Within r2SCAN, monoclinic C4 Cr1 Ti4 V1 (C2/m, #12) (-3.6% biaxial strain parallel to (001), zero out-of-plane strain) is found to have a density of states within about 0.2 eV of the Fermi energy of 0.443 states/eV per atom.

Within PBEsol, cubic Al1 Li2 Pd1 (F4̄3m, #216) (constrained to the Li₂AgAl lattice) is found to have a density of states within about 0.2 eV of the Fermi energy of 0.392 states/eV per atom, an avg. Fermi velocity v_F of 8.196 10⁵ m/s, a Voigt–Reuss–Hill shear modulus of 26.10 GPa, a Young's modulus (Voigt–Reuss–Hill average) of 66.47 GPa, a C11 of 67.22 GPa and a C12 of 39.69 GPa.